intermetallic ScAl in Pm-3m, cubic, W diffusing by the vacancy mechanism, substitutional on the Al site, paired with V_Al / DFT-r2SCAN (remark: not checked against measurements) / Eb(solute–vacancy), with Eb > 0 for attraction -0.16 eV
Nb₂N (niobium nitride) in P-31m, trigonal, vanadium diffusing by the vacancy mechanism, substitutional on the Nb site, paired with V_Nb / RPBE on r²SCAN geometries (remark: not checked against measurements) / Eb(solute–vacancy), with Eb > 0 for attraction 0.13 eV
NiSi (nickel silicide) in Pnma, orthorhombic, Pt diffusing by the vacancy mechanism, solute Pt substituted for Si plus an Si vacancy as the starting pair, whose minimum-energy configuration has Pt on the Ni site, b < a < c / PBEsol on r²SCAN geometries (remark: not checked against measurements; may not be converged with the cell's size; the host rearranges differently round the pair and the lone vacancy) / Eb(solute–vacancy), with Eb > 0 for attraction 0.56 eV
intermetallic Ru₂Al₃ in I4/mmm, tetragonal, Nb diffusing by the vacancy mechanism, from substitutional Nb on the Ru sublattice plus an Ru vacancy, the most stable pair having Nb on an Al site / DFT-r2SCAN (remark: not checked against measurements; the host rearranges differently round the pair and the lone vacancy) / Eb(solute–vacancy), with Eb > 0 for attraction 0.17 eV
MoC (molybdenum carbide) in P-6m2, hexagonal, Re diffusing by the vacancy mechanism, substitutional on the Mo site, paired with V_Mo / DFT-r2SCAN (remark: not checked against measurements; a structure wasn't relaxed in its final electronic state) / Eb(solute–vacancy), with Eb > 0 for attraction 0.07 eV
NbC (niobium carbide) in Fm-3m, cubic, Mn diffusing by the vacancy mechanism, substitutional on the C site, paired with V_C / DFT-r2SCAN (remark: not checked against measurements) / Eb(solute–vacancy), with Eb > 0 for attraction 0.21 eV
WSi2 in I4/mmm, V migration by the vacancy mechanism, on W's site, paired with a vacancy of W / PBEsol on r²SCAN geometries (remark: not checked against measurements; may not be converged with the cell's size) / Eb(solute–vacancy), with Eb > 0 for attraction -0.03 eV
intermetallic RuAl in Pm-3m, cubic, Ga diffusing by the vacancy mechanism, substitutional on the Ru site, paired with V_Ru / PBEsol on r²SCAN geometries (remark: not checked against measurements) / Eb(solute–vacancy), with Eb > 0 for attraction 0.28 eV
TiSi₂ (titanium silicide) in Cmcm, orthorhombic, Co diffusing by the vacancy mechanism, Ti-site substitution plus Ti vacancy, a < c < b cell convention / PBEsol on r²SCAN geometries (remark: not checked against measurements) / Eb(solute–vacancy), with Eb > 0 for attraction 0.10 eV
ZrSi₂ (zirconium silicide) in Cmcm, orthorhombic, K diffusing by the vacancy mechanism, replacing Si, paired with a vacancy on the Si sublattice, axis lengths c < a < b / DFT-r2SCAN (remark: not checked against measurements) / Eb(solute–vacancy), with Eb > 0 for attraction 0.97 eV
RuSi in Pm-3m, W migration by the vacancy mechanism, on Si's site, paired with a vacancy of Si / DFT-r2SCAN (remark: not checked against measurements; may not be converged with the cell's size) / Eb(solute–vacancy), with Eb > 0 for attraction 0.49 eV
Ta₂C (tantalum carbide) in P-3m1, trigonal, Re diffusing by the vacancy mechanism, substitutional on the Ta site, paired with V_Ta / DFT-r2SCAN (remark: not checked against measurements; a structure wasn't relaxed in its final electronic state) / Eb(solute–vacancy), with Eb > 0 for attraction 0.30 eV